Computed values

We ran MACE-MPA-0 (machine-learned potential) on InN6Sc5 (Cmmm) (ε_biax = -3% in the (001) plane, all other strains zero) and found that its strain energy is 34.85 meV/atom and its mean biaxial stress (tension positive) is -17.59 GPa. We ran DFT (PBEsol) on fluorite-type strontium bromide and found that its mass density is 4.200 g/cm^3, its ⟨dNN⟩ is 3.167 angstrom, its unit cell dimension a is 7.314 angstrom and its average distance from the Br site to its 4 nearest neighbors is 3.167 angstrom. When SrBr2 (P4/n) is measured, the density is 4.21 g/cm³. We ran DFT (PBEsol) on NbO8Ti2W (Pm) and found that its smallest first-neighbour distance of oxygen is 1.901 angstrom and its longest O bond length in the first coordination shell is 2.071 angstrom. We ran PET-OMAD-S (machine-learned potential) on LaY3Pt4Bi4 (Cm) and found that its Hill shear modulus is 42.64 GPa and its Hill Young's modulus EH is 110.5 GPa.